compound & space group & theory & intrinsic electrical conductivity in the a direction divided by the relaxation time at 300 K [×10¹⁸ per Ω m s] & intrinsic electrical conductivity in the a direction divided by the relaxation time at 600 K [×10¹⁸ per Ω m s] & intrinsic electrical conductivity in the a direction divided by the relaxation time at 900 K [×10¹⁸ per Ω m s] & relaxation-time-normalized electrical conductivity of the undoped crystal parallel to the b axis at 300 K [×10¹⁸ per Ω m s] & relaxation-time-normalized electrical conductivity of the undoped crystal parallel to the b axis at 600 K [×10¹⁸ per Ω m s] & relaxation-time-normalized electrical conductivity of the undoped crystal parallel to the b axis at 900 K [×10¹⁸ per Ω m s] \\
\hline
orthorhombic GeRuTi & Ima2 & HSE06 with spin–orbit coupling & 120 & 120 & 130 & 32 & 32 & 33 \\